Computed values

Formula  Space group  System  Functional  Calculated smallest direct gap [eV]
Al2InP3  Imm2, No. 44  at 2 GPa  PBEsol  1.507
NiRuSn2Ta2  I-42d, No. 122  -  B1WC  1.250